| Crystal | Space group | Theory | Step in the vacuum level across a free layer [eV] | Electron affinity of a free layer [eV] |
|---|---|---|---|---|
| CaIn2F4 | I4/mmm | rev-vdW-DF2 | 0.00 | 2.958 |